Computed values

When TaAs (Cmcm) is calculated with r2SCAN meta-GGA, the density is 12.51 g/cm³, the mean distance to the nearest neighbour is 2.607 Å, the lattice constant a is 3.478 Å, the lattice constant b is 9.304 Å, the lattice constant c is 12.60 Å and the mean distance from Ta to its 5 nearest neighbours is 2.667 Å.
When ordered Cs0.5Rb1.5K0.5Na0.5As (P3m1) is calculated with HSE06 hybrid DFT, the density is 3.133 g/cm³, the mean distance to the nearest neighbour is 3.496 Å, the lattice constant a is 5.710 Å, the lattice constant c is 11.28 Å, the mean distance from Rb to its 11 nearest neighbours is 3.775 Å and the mean distance from Cs to its 11 nearest neighbours is 3.823 Å.
We ran r2SCAN+D3(BJ) on SnReS3Se (C2/m) and found that its density is 6.351 g/cm³, its mean distance to the nearest neighbour is 2.442 Å, its lattice constant a is 24.76 Å, its lattice constant b is 3.332 Å, its lattice constant c is 6.274 Å and its β of the conventional cell is 104.1 °.
When Ag2Al2S3O (C2) is calculated with GGA-PBEsol, the density is 4.000 g/cm³, the mean distance to the nearest neighbour is 2.102 Å, the lattice constant a is 11.23 Å, the lattice constant b is 5.620 Å, the lattice constant c is 5.665 Å and the β of the conventional cell is 117.5 °.
When Mg2CrFeAl2O8 (Imm2) is calculated with GGA-PBEsol (remark: not the ground state), the density is 4.068 g/cm³, the mean distance to the nearest neighbour is 1.906 Å, the lattice constant a is 5.746 Å, the lattice constant b is 5.821 Å, the lattice constant c is 8.260 Å and the mean distance from Fe to its 4 nearest neighbours is 1.911 Å.
When Ba4ZrTaRu2O12 (R-3m) is calculated with r2SCAN meta-GGA, the density is 7.051 g/cm³, the mean distance to the nearest neighbour is 2.175 Å, the lattice constant a is 5.880 Å, the lattice constant c is 28.68 Å, the mean distance from Ru to its 6 nearest neighbours is 2.033 Å and the mean distance from Ta to its 6 nearest neighbours is 2.011 Å.
We ran HSE06 hybrid DFT on ordered Cs0.5Li0.5AgBr2 (I222) and found that its density is 4.092 g/cm³, its mean distance to the nearest neighbour is 2.669 Å, its lattice constant a is 7.133 Å, its lattice constant b is 8.300 Å and its mean distance from Ag to its 3 nearest neighbours is 2.704 Å.
We ran r2SCAN meta-GGA on Sr3Pd6Sn3As2P (Fmm2) and found that its density is 7.421 g/cm³, its mean distance to the nearest neighbour is 2.688 Å, its lattice constant a is 6.400 Å, its lattice constant b is 19.24 Å, its lattice constant c is 10.45 Å and its mean distance from P to its 5 nearest neighbours is 2.468 Å.
We ran r2SCAN meta-GGA on SrCa5Ir2O12 (P1) and found that its density is 5.019 g/cm³, its mean distance to the nearest neighbour is 2.062 Å, its lattice constant a is 6.584 Å, its lattice constant b is 6.592 Å, its lattice constant c is 6.601 Å and its mean distance from Ca to its 6 nearest neighbours is 2.361 Å.
When ordered BAl0.5In2.5Sb2As2 (Imm2) is calculated with r2SCAN meta-GGA, the density is 5.523 g/cm³, the mean distance to the nearest neighbour is 2.401 Å, the lattice constant a is 8.335 Å, the lattice constant b is 8.484 Å, the lattice constant c is 11.99 Å and the mean distance from Al to its 4 nearest neighbours is 2.616 Å.
We ran r2SCAN meta-GGA on BaCaAs2 (P-62m) and found that its density is 4.315 g/cm³, its mean distance to the nearest neighbour is 2.849 Å, its lattice constant a is 8.259 Å, its lattice constant c is 6.396 Å, its mean distance from Ca to its 6 nearest neighbours is 3.128 Å and its mean distance from Ba to its 6 nearest neighbours is 3.283 Å.
We ran HSE06 hybrid DFT on ordered KCaAs0.5P0.5 (P4mm) and found that its density is 2.248 g/cm³, its mean distance to the nearest neighbour is 3.029 Å, its mean distance from As to its 5 nearest neighbours is 3.011 Å and its mean distance from P to its 5 nearest neighbours is 2.970 Å.